r2SCAN meta-GGA run on orthorhombic PdZr2Si2 in Immm, neutral V(Pd), 35-atom supercell, elemental reference states finished: defect formation enthalpy ΔH_f = 2.66 eV
SCAN+rVV10 run on rhombohedral LaK2RbI6 in R3, neutral V(K) (site 1 of 2), 30-atom supercell, elemental reference states (remark: doubtful: it includes the strain energy of another functional's geometry) finished: defect formation enthalpy ΔH_f = 4.68 eV
DFT (PBEsol) run on monoclinic V2Al2O7 in C2/c, neutral Va(O) (site 3 of 4), 44-atom supercell, elemental reference states (remark: doubtful) finished: defect formation enthalpy ΔH_f = 5.47 eV
r2SCAN meta-GGA run on orthorhombic Zn2Cd4MgTe7 in Imm2, neutral Te(i), 28-atom supercell, elemental reference states finished: defect formation enthalpy ΔH_f = 1.88 eV
DFT (PBEsol) run on tetragonal AgMnSc2C in P4/mmm, neutral V(Sc), 30-atom supercell, elemental reference states (remark: not the ground state; doubtful: the cells may be in different spin or electronic states, so their differences needn't come from the stated change) finished: defect formation enthalpy ΔH_f = 3.58 eV
DFT (PBEsol) run on Ag9Ga2Sn in P4/mmm, neutral Ag vacancy (site 2 of 4), 24-atom cell, from the pure elements (remark: doubtful) finished: defect formation enthalpy ΔH_f = 0.62 eV
HSE06 hybrid DFT run on triclinic ordered PbCdS1.5Te0.5 in P1, neutral F(i), 32-atom supercell, elemental reference states (remark: doubtful: it includes the strain energy of another functional's geometry) finished: defect formation enthalpy ΔH_f = -2.04 eV
DFT (PBEsol) run on rhombohedral ZnPdSr2 in R3m, neutral Zn(i), 28-atom supercell, elemental reference states finished: defect formation enthalpy ΔH_f = 0.17 eV
BEEF-vdW run on tetragonal PdNb6Ta in I4/mmm, neutral Pd(Ta), 32-atom supercell, elemental reference states (remark: doubtful: it includes the strain energy of another functional's geometry) finished: defect formation enthalpy ΔH_f = -0.54 eV
MS0 run on monoclinic Cu3Ag2Co3 in Cm, neutral Co(Ag) (site 2 of 2), 24-atom supercell, elemental reference states (remark: doubtful: it includes the strain energy of another functional's geometry) finished: defect formation enthalpy ΔH_f = -0.68 eV
r2SCAN+D3(BJ)-ATM+SOC run on monoclinic Ti2Hf5C7 in C2/m, neutral V(Hf) (site 1 of 3), 42-atom supercell, elemental reference states (remark: doubtful: it includes the strain energy of another functional's geometry) finished: defect formation enthalpy ΔH_f = 9.89 eV
DFT (PBEsol) run on orthorhombic Sn4Ge3Si5 in Pmm2, neutral V(Ge) (site 2 of 3), 24-atom supercell, elemental reference states finished: defect formation enthalpy ΔH_f = 1.10 eV